Calculated properties

monoclinic Al2 Ga1 In2 N6 Sc1 [Cm] by rev-vdW-DF2 (remark: doubtful: it includes the strain energy of another functional's geometry) => excess enthalpy over a mechanical mixture of Cm ScIn2Ga3N6 and Cm ScIn2Al3N6 -5.106 meV atom⁻¹